DFT results

[r2SCAN] Hf4Fe2PdPtSb4 (space group I-4, No. 82): elastic Debye temperature = 313.6 K